r2SCAN+U+rVV10 predicts that Ca3 Fe2 O12 Si3 [Ia-3d] has a maximum local moment m_max of 4.06 μ_B, a magnetization of 0.00 T and a ferromagnetic stabilization energy relative to the lowest competing magnetic order of -7 meV per magnetic atom.

r2SCAN+U gives MnTiV4O14 (manganese titanium vanadium oxide) [P-1] (remark: the magnetic order is undecided) a maximum local moment m_max of 2.54 μ_B, a magnetization of 0.11 T and a ferromagnetic stabilization energy relative to the lowest competing magnetic order of 0.0 meV per magnetic atom.